First-principles data

formula & space group & case & theory & strain energy [meV atom⁻¹] & mean biaxial stress (tension positive) [GPa] \\
\hline
LiTlZrF6 & P312 & (0001) in-plane biaxial strain of +1.5% & AM05 & 1.303 & 0.734 \\